Simulation summary

Within DFT-PBEsol, the (110) surface of Co4Ni3 (Immm) (4.0 Å film) is found to have a γ_surf of 2.4 J/m².

The (10-11) surface of LiCo6Ge6 (P6/mmm) (3.7 Å film) was studied in MACE-MPA-0 (machine-learned potential), where its γ_surf equals 1.3 J/m².